First-principles data

| Compound | Space group | Case | Method | Remark | Result |
|---|---|---|---|---|---|
| Sr4CuAuAs2 | I4mm, tetragonal | - | WC | doubtful: it includes the strain energy of another functional's geometry | E − E(P4/mmm order, 100% unlike pairs) 62.13 meV/atom |
| Zr2Sn | P4/nmm, tetragonal | - | r²SCAN | - | density 7.242 g/cm^3; average nearest-neighbour interatomic distance 2.947 angstrom; cell parameter a 4.138 angstrom; c-axis length 8.067 angstrom; mean bond length between the Sn site and its 9 nearest neighbours 3.013 angstrom |
| KHBr2 | I4/mcm, tetragonal | shear strain of +1.5% between the [001] and [100] directions | G0W0+BSE | - | n_BSE(589 nm) 1.772 |
| lanthanum lutetium oxide (LaLuO3) | P2/c, monoclinic | - | PBEsol | doubtful | hole eff. mass (directional harmonic avg.) 2.079 m_e |